Calculated properties

* LiAgBr4 (space group C2/c, no. 15): r2SCAN + SOC spin splitting of the valence band 0.00 meV, VB spin-splitting coefficient α 0.00 eV Å, SOC-induced conduction-band spin splitting 0.00 meV, CB spin-splitting coefficient α 0.00 eV Å